ordered Ta$_{0.5}$Nb$_{0.5}$C in C2/m, C2/m-ordered / PBEsol (remark: doubtful: it includes the strain energy of another functional's geometry) / relative energy E$_{rel}$ (reference: Cm ordering) 0.764 meV/atom